r²SCAN+rVV10 run on CdZn4Se5 [I-4m2] finished: formation energy = -0.8 eV per atom